β-Si3N4 [P6_3/m], silicon-site gold, charge +1, spin 1, about C1 symmetry, nucleus: N with 2 Si at 1.69 to 1.70 Å and 1 Au at 2.14 Å, 3.14 Å from the atom with the most spin by DD-PBE0 on HSE06 geometries -> isotropic ¹⁴N hyperfine coupling a 21.8 MHz, axial ¹⁴N hyperfine coupling b (A∥ = a + 2b) 9.87 MHz, quadrupole coupling eQVzz/h of ¹⁴N 4.01 MHz, net spin on the atom (in its Voronoi cell) 0.423 electrons
AlN, aluminum on the nitrogen site, charge +1, spin 3/2, about C3v symmetry, nucleus: N with 4 Al at 1.86 to 1.91 Å, 3.19 Å from the atom with the most spin, mean of 6 alike by DD-PBE0 on HSE06 geometries -> isotropic ¹⁴N hyperfine coupling a 5.26 MHz, axial ¹⁴N hyperfine coupling b (A∥ = a + 2b) 1.05 MHz, net spin on the atom (in its Voronoi cell) 0.061 electrons